Calculated properties

α-quartz SiO2(0001) with 9.7 geminal silanols per nm², etch step (*O)Si(OH)3 + H2O(g) → *OH + Si(OH)4(g) (H2O breaking the last Si-O back bond, with a neighbouring group of the surface as the proton's relay; once the site has reacted with 1 H2O), 1.44 nm² cell | transition-state theory on HSE06-D3(BJ)//r2SCAN+rVV10 with a ωB97M-V cluster correction (remark: r2SCAN+rVV10 missed its lab check on barriers; a higher saddle may lie on the way) | log base 10 of the number of barrier crossings per second per open site from the gas at 25 °C and 1 Torr: -20.7 | log base 10 of the number of barrier crossings per second per open site from the gas at 250 °C and 1 Torr: -11.4 | log base 10 of the number of barrier crossings per second per open site from the gas at 600 °C and 1 Torr: -6.4 | log10 of the rate constant in s⁻¹ for reaction from the adsorbed state at 25 °C: -18.9 | log10 of the rate constant in s⁻¹ for reaction from the adsorbed state at 250 °C: -5.8 | log10 of the rate constant in s⁻¹ for reaction from the adsorbed state at 600 °C: 1.2
Si(111) with one F on each top Si atom, etch step (*Si)3Si• + NF3(g) → (*Si)3SiF + NF2(g) (the dangling bond taking F from NF3), surface area of 1.15 nm² per cell | transition-state theory on rev-vdW-DF2//r2SCAN+rVV10 (remark: r2SCAN+rVV10 missed its lab check on barriers; semilocal DFT tends to lower or remove radicals' barriers) | log10 of the rate in s⁻¹ at which a free site reacts over the barrier with the gas at 1 Torr, 25 °C: 4.1 | log10 of the rate in s⁻¹ at which a free site reacts over the barrier with the gas at 1 Torr, 250 °C: 3.6 | log10 of the rate in s⁻¹ at which a free site reacts over the barrier with the gas at 1 Torr, 600 °C: 3.5
H:Si0.5Ge0.5(100)-2×1 (two H per dimer, one on each atom), reaction Si-H* + GaMe3 → Si-GaMe2* + CH4 (ligand exchange on a hydrogen-ended surface), A = 1.22 nm² per surface cell | transition-state theory on r2SCAN+rVV10 (remark: not checked against measurements; one random arrangement of the alloy) | decadic logarithm of the rate per available site in 1/s, from the gas phase over the barrier, at 1 Torr and 100 °C: -8.3 | decadic logarithm of the rate per available site in 1/s, from the gas phase over the barrier, at 1 Torr and 200 °C: -6.5 | decadic logarithm of the rate per available site in 1/s, from the gas phase over the barrier, at 1 Torr and 300 °C: -5.4 | decadic logarithm of the rate per available site in 1/s, from the gas phase over the barrier, at 1 Torr and 400 °C: -4.5 | log10 of the rate constant in s⁻¹ from the adsorbed state at 100 °C: -1.7 | log10 of the rate constant in s⁻¹ from the adsorbed state at 200 °C: 1.2